Computed values

formula & space group & case & theory & calculated band gap [eV] \\
\hline
LiScSeS & P3m1 & 2 + 2 superlattice & DFT (PBE) & 0.81 \\
Ba2TeSe & P4/mmm & 3 + 3 superlattice & r2SCANh & 2.27 \\